With ωB97M-V//r2SCAN+rVV10, we obtain for acetylacetone (enol) adsorbed on β-Si3N4(0001) with 6.0 OH and 6.0 NH per nm² (1.50 nm² cell) (remark: not checked against measurements; the slab has a lower form) a molecular adsorption energy (negative if bound) of -0.85 eV. Calculations on tetraisopropoxohafnium adsorbed on amorphous SiO2 with 4.1 OH per nm² (1.45 nm² cell) with rev-vdW-DF2//r2SCAN+rVV10 (remark: not checked against measurements; one patch of a glass that a learned potential made; the slab has a lower form) yield a molecular adsorption energy (negative if bound) of -1.48 eV. With r2SCAN+rVV10, we obtain for tetrakis(tert-butoxo)hafnium adsorbed on a-MoO₃ with 4.1 OH/nm² (Mo native oxide model) (1.46 nm² surface unit cell) (remark: not checked against measurements; one patch of a glass that a learned potential made) a molecular adsorption energy (negative if bound) of -1.41 eV. Calculations on tricarbonyl(trimethylenemethane)ruthenium adsorbed on a full inhibitor layer of 1,2,4-triazole (bound by triazole → C2H3N3*; 3.8 per nm²), less one molecule per cell, on bare Ru(0001) surface (1.57 nm² surface unit cell) with rev-vdW-DF2//r2SCAN+rVV10 (remark: not checked against measurements; it binds more strongly between the inhibitors) yield a molecular adsorption energy (negative if bound) of -0.66 eV.